Computed values

When rhombohedral lanthanum yttrium scandium oxide LaY₂ScO₆ in R3 is calculated with MACE-MPA-0 (machine-learned potential), the shear modulus (Hill average) is 60.12 GPa, the Young's modulus (Hill average) is 156.1 GPa, the elastic constant C11 is 242.6 GPa, the elastic constant C12 is 120.7 GPa, the elastic constant C13 is 76.47 GPa and the elastic constant C33 is 164.2 GPa. When orthorhombic Fe₂SeS in Pmc2₁ is calculated with MACE-MPA-0 (machine-learned potential), the shear modulus (Hill average) is 36.33 GPa and the Young's modulus (Hill average) is 89.69 GPa. We ran PET-OMAD-S (machine-learned potential) on orthorhombic niobium titanium silicide NbTi₃Si₄ in Pmmm and found that its shear modulus (Hill average) is 50.38 GPa and its Young's modulus (Hill average) is 134.8 GPa. We ran r²SCAN on cubic GeS in Fm3̄m (at the lattice parameters of GeSe) and found that its shear modulus (Hill average) is 40.37 GPa, its Young's modulus (Hill average) is 91.41 GPa, its elastic constant C11 is 107.9 GPa, its elastic constant C12 is 8.18 GPa and its elastic constant C44 is 35.04 GPa. We ran SevenNet-l3i5 (machine-learned potential) on monoclinic hafnium vanadium oxide Hf₃VO₈ in C2/m and found that its shear modulus (Hill average) is 86.07 GPa, its Young's modulus (Hill average) is 227.4 GPa, its Poisson's ratio (Hill average) is 0.321, its longitudinal speed of sound in a polycrystal is 6.324 km/s, its transverse speed of sound in a polycrystal is 3.248 km/s and its elastic Debye temperature is 471.5 K. We ran PET-OMat-S (machine-learned potential) on Ge2SSe in R-3m and found that its shear modulus (Hill average) is 33.93 GPa, its Young's modulus (Hill average) is 85.10 GPa, its elastic constant C11 is 102.3 GPa, its elastic constant C12 is 29.07 GPa, its elastic constant C13 is 43.37 GPa and its elastic constant C33 is 83.02 GPa. We ran PET-OMat-S (machine-learned potential) on monoclinic Co₄GeSi₃ in P2₁ and found that its shear modulus (Hill average) is 102.0 GPa, its Young's modulus (Hill average) is 260.8 GPa, its Poisson's ratio (Hill average) is 0.278, its longitudinal speed of sound in a polycrystal is 6.773 km/s, its transverse speed of sound in a polycrystal is 3.754 km/s and its elastic Debye temperature is 555.5 K. When BiGa2N3 in P3m1 is calculated with MACE-MPA-0+D3(BJ) (machine-learned potential), the shear modulus (Hill average) is 38.25 GPa, the Young's modulus (Hill average) is 104.7 GPa, the elastic constant C11 is 235.8 GPa, the elastic constant C12 is 92.75 GPa, the elastic constant C13 is 73.29 GPa and the elastic constant C33 is 249.7 GPa. We ran GGA-PBEsol on antiperovskite Ca3SnO in Pm-3m and found that its shear modulus (Hill average) is 49.63 GPa, its Young's modulus (Hill average) is 116.6 GPa, its elastic constant C11 is 118.0 GPa, its elastic constant C12 is 30.52 GPa and its elastic constant C44 is 53.99 GPa. When diamond cubic Si in Fd3̄m is calculated with GGA-PBEsol, the shear modulus (Hill average) is 61.22 GPa, the Young's modulus (Hill average) is 150.8 GPa, the elastic constant C11 is 156.2 GPa, the elastic constant C12 is 62.37 GPa and the elastic constant C44 is 73.18 GPa. Experimentally, Si (Fd-3m) has a shear modulus of 68.1 GPa (Voigt average of single-crystal constants), a Young's modulus of 160 GPa (298 K), a C11 of 166 GPa (diamond, single crystal, pure), a C12 of 63.9 GPa (cubic, single crystal, 298 K) and a C44 of 80 GPa (cubic, single crystal, 298 K, adiabatic). When trigonal In₃P₂Sb in P3m1 is calculated with GGA-PBEsol, the shear modulus (Hill average) is 25.43 GPa, the Young's modulus (Hill average) is 66.17 GPa, the elastic constant C11 is 93.03 GPa, the elastic constant C12 is 39.05 GPa, the elastic constant C13 is 32.41 GPa and the elastic constant C33 is 105.5 GPa. When tetragonal manganese ruthenium platinum nitride Mn₆RuPtN₂ in P4/mmm is calculated with MACE-MPA-0 (machine-learned potential), the shear modulus (Hill average) is 104.1 GPa, the Young's modulus (Hill average) is 252.4 GPa, the elastic constant C11 is 260.5 GPa, the elastic constant C12 is 79.60 GPa, the elastic constant C13 is 90.08 GPa and the elastic constant C33 is 273.4 GPa.